Simulation summary

When BaPtSO6 (space group P312) is calculated with AM05, the reciprocal of the direction-averaged inverse hole effective mass is 3.253 m₀.